DFT results

With DFT-HSE06, we obtain for V_O-Cl_O in monoclinic zirconium oxide (charge 0, spin 1/2, on the O site with 3 Zr at a mean 2.09 Å and the O site with 3 Zr at a mean 2.09 Å, about C1 symmetry, nucleus: Zr with 7 O at 2.06 to 2.25 Å, 3.36 Å from the atom with the most spin) (remark: hardly checked against measurements for such a metal; much of the isotropic part may be the PAW potential's error; the isotropic part is numerically unsure by about 3 MHz; the orbital term is left out, and may be large; the isotropic part lacks core polarization) an isotropic ⁹¹Zr hyperfine coupling a of -5.87 MHz.
Calculations on Ta_Hf-Sr_Hf in HZO (space group Pc) (polar orthorhombic phase, Hf and Zr in alternate (001) planes, charge 0, spin 1/2, about C1 symmetry, nucleus: Zr with 7 O at 2.03 to 2.29 Å, 4.01 Å from the atom with the most spin) with DD-PBE0 on HSE06 geometries (remark: this charge is never the stable one; the isotropic part is numerically unsure by about 3 MHz; the isotropic part lacks core polarization) yield an isotropic ⁹¹Zr hyperfine coupling a of -15.9 MHz.